When the (010) facet of CdHg<sub>2</sub>S<sub>4</sub>Zn (Cm) (d<sub>slab</sub> = 6.2 Å) is calculated with PBE, the EA is 4.44 eV.
We ran r²SCAN+D3(BJ) on the (111) facet of fluorite-type H<sub>2</sub>Lu (Fm-3m) (d<sub>slab</sub> = 5.8 Å) and found that its density of states within about 0.2 eV of the Fermi energy is 0.215 states/eV per atom.